First-principles data

compound & symmetry & case & functional & remark & result \\
\hline
AgSn4Sb5 & I4/mmm & Si substituting for Sn (site 2 of 2), 1 in 20 & GGA-PBEsol & doubtful: the cells may differ in a second way, such as a distortion that only some of them made, so their differences needn't come from the stated change & N(E) within ~0.4 eV of E$_F$ 0.479 states/eV per atom \\
MnCu3Al4 & P4/mmm & - & GGA-PBEsol & - & N(E) within ~0.4 eV of E$_F$ 0.434 states/eV per atom; spin polarisation near the Fermi level -35.23 %; maximum local spin moment 1.273 μ_B \\
PbRu2ZrO6 & R3 & neutral Pb vacancy, 40-atom cell & GGA-PBEsol & - & N(E) within ~0.4 eV of E$_F$ 0.655 states/eV per atom; spin polarisation near the Fermi level -12.81 %; net magnetic moment of the simulation cell (spin only) 4.621 μ_B; maximum local spin moment 0.557 μ_B \\
triclinic BiP$_2$Te$_3$Y$_6$ & P-1 & neutral Y vacancy (next to 1 Bi, 2 P and 3 Te), calculated in a cell of 36 atoms & HSE & doubtful: the average over energy may be far from the value at the Fermi level itself, and can even change the other way & N(E) within ~0.4 eV of E$_F$ 0.278 states/eV per atom \\